At the r²SCAN level, the (10-10) surface of hexagonal Y4TlInSe2 (space group P-6m2) (remark: on the In side of (10−10), N next to Y, H to In and Y) shows an energy barrier for NH3 dissociation from the molecularly adsorbed state (r²SCAN) of 0.86 eV and an ETS(NH3 dissociation, r²SCAN) of -0.157 eV.
According to r²SCAN, the (110) surface of tetragonal MnFeSn4 (space group I422) (remark: on the first side of (110), N next to Fe and Mn, H to Fe) has an energy barrier for NH3 dissociation from the molecularly adsorbed state (r²SCAN) of 1.15 eV, a r2SCAN E_act for surface dissociation of NH3 (gas-phase initial state) of 0.88 eV and an ETS(NH3 dissociation, r²SCAN) of 0.881 eV.
At the r²SCAN level, the (010) surface of Lu2Cu2Ga3 (space group Cmmm) (remark: on (010), N next to Lu, H to Ga and Lu) shows an energy barrier for NH3 dissociation from the molecularly adsorbed state (r²SCAN) of 0.97 eV, an ETS(NH3 dissociation, r²SCAN) of -0.095 eV and a final-state energy for NH3 dissociation onto adjacent sites (r2SCAN) of -0.88 eV.
At the r²SCAN level, the (001) surface of Er5NiS4 (space group I4/m) (remark: on (001), N next to Er and Ni, H to Ni) shows an energy barrier for NH3 dissociation from the molecularly adsorbed state (r²SCAN) of 0.59 eV and an ETS(NH3 dissociation, r²SCAN) of -0.421 eV.